DFT results

Ge6Ta2Zr [#21] by MS-B86bl (remark: doubtful: it includes the strain energy of another functional's geometry) -> mixing enthalpy with respect to P6222 ZrGe2 and P6222 TaGe2 -12.41 meV atom⁻¹